Computed values

Formula	Symmetry	System	Functional	Result	experiment
HfNa2O3	#12	-	DFT (r2SCAN)	density 6.17 g/cm³; energy above competing phases -100 meV/atom; cohesive energy 5.69 eV/atom	-
Cs2F4O8W3	#5	-	r2SCAN+rVV10	density 5.81 g/cm³; energy above competing phases 28 meV/atom; cohesive energy 5.75 eV/atom	-
AgAu2LiO6Ti2	#5	-	DFT (r2SCAN)	density 7.94 g/cm³; energy above competing phases -5 meV/atom; cohesive energy 5.17 eV/atom	-
I2O18Zn11	#147	-	DFT (r2SCAN)	density 5.94 g/cm³; energy above competing phases 104 meV/atom; cohesive energy 3.40 eV/atom	-
Y2Co2O7	Fd-3m	-	r2SCAN+U	density 5.70 g/cm³; energy above competing phases 56 meV/atom	-
AgNa2S4Sb	#82	-	r2SCAN+rVV10	density 3.48 g/cm³; cohesive energy 3.22 eV/atom	-
As4Mg23N8Sb4Zn	#38	-	DFT (r2SCAN)	density 4.05 g/cm³; cohesive energy 3.30 eV/atom	-
GeHfPd	#216	-	DFT (r2SCAN)	density 10.46 g/cm³; energy above competing phases 82 meV/atom; cohesive energy 5.56 eV/atom	-
Hf3Hg2OsRe	#63	-	DFT (r2SCAN)	density 16.19 g/cm³; cohesive energy 5.45 eV/atom; states at Fermi level 0.481 per eV per atom	-
Ti4V8C7	R3m	no spin	DFT (r2SCAN)	density 5.41 g/cm³; cohesive energy 6.40 eV/atom; states at Fermi level 0.525 per eV per atom	-
GaGeTc	#63	-	DFT-PBEsol	density 9.39 g/cm³; energy above competing phases -13 meV/atom	-
HfRu2Si	#225	-	DFT (r2SCAN)	density 11.69 g/cm³; energy above competing phases -82 meV/atom; cohesive energy 6.75 eV/atom	-
RhS2Ta6	#139	-	rev-vdW-DF2	density 13.66 g/cm³; energy above competing phases 93 meV/atom; states at Fermi level 0.74 per eV per atom	-
Hf2SnN MAX phase	P63/mmc	-	DFT (r2SCAN)	density 12.23 g/cm³; energy above competing phases 66 meV/atom; cohesive energy 6.32 eV/atom; states at Fermi level 0.39 per eV per atom	-
CsN36Si18Ta6W3	#187	-	DFT (r2SCAN)	density 5.29 g/cm³; energy above competing phases 50 meV/atom; cohesive energy 6.29 eV/atom; states at Fermi level 0.11 per eV per atom	-
AsO2	Pna21	-	r2SCAN+rVV10	density 5.67 g/cm³; energy above competing phases 69 meV/atom; cohesive energy 4.13 eV/atom	-
Al4As2Se4Zn	#21	-	r2SCAN+rVV10	density 4.12 g/cm³; energy above competing phases 13 meV/atom; cohesive energy 3.88 eV/atom	-
TlDyS2	R-3m	-	hybrid DFT (HSE06)	density 6.82 g/cm³; energy above competing phases -26 meV/atom	-
Ca3Co8GaGe7KSr	#107	-	r2SCAN+rVV10	density 5.52 g/cm³; energy above competing phases 82 meV/atom; cohesive energy 4.16 eV/atom; states at Fermi level 0.38 per eV per atom	-
F2In2Mg6O18Sb2Zn5	#82	-	DFT (r2SCAN)	density 5.27 g/cm³; energy above competing phases 28 meV/atom; cohesive energy 4.52 eV/atom	-
O4Pb2V	#135	-	DFT (r2SCAN)	density 7.94 g/cm³; energy above competing phases 85 meV/atom; cohesive energy 4.94 eV/atom	-
AlGa3N4	#31	-	DFT (r2SCAN)	density 5.45 g/cm³; energy above competing phases 2 meV/atom; cohesive energy 4.80 eV/atom	-
CdIn2Se4	#91	-	r2SCAN+rVV10	density 5.92 g/cm³; energy above competing phases 45 meV/atom; cohesive energy 3.16 eV/atom	CdIn2Se4 (tetragonal pseudocubic, P-42m): density = 5.54 g/cm³
GaHfRh2	#139	-	DFT (r2SCAN)	density 12.33 g/cm³; energy above competing phases -78 meV/atom; cohesive energy 6.00 eV/atom; states at Fermi level 0.24 per eV per atom	-
Ni4FeO5	I4/m	-	r2SCAN+U	density 6.58 g/cm³	-
Ag63Al8Re	#139	-	DFT (r2SCAN)	density 9.78 g/cm³; energy above competing phases 42 meV/atom; cohesive energy 3.02 eV/atom; states at Fermi level 0.30 per eV per atom	-
Co25Fe2Mn11	#2	-	DFT (r2SCAN)	density 8.21 g/cm³; energy above competing phases 68 meV/atom; cohesive energy 4.38 eV/atom; states at Fermi level 0.52 per eV per atom	-
CuGaP4Si2	#121	-	DFT (r2SCAN)	density 3.54 g/cm³; energy above competing phases 32 meV/atom; cohesive energy 4.03 eV/atom	-
Cu2O3Ti	#12	-	r2SCAN+U	density 4.34 g/cm³	-
double perovskite Ba2MgO6U	-	-	DFT (r2SCAN)	density 7.12 g/cm³; energy above competing phases -18 meV/atom; cohesive energy 6.14 eV/atom	-
calcio-olivine (Ca2O4Si)	-	-	DFT (r2SCAN)	density 2.98 g/cm³; energy above competing phases -24 meV/atom; cohesive energy 6.21 eV/atom	density = 2.97 g/cm³ (γ (shannonite))
AgGa5Se8	I-4	-	r2SCAN+rVV10	density 5.29 g/cm³; cohesive energy 3.48 eV/atom	-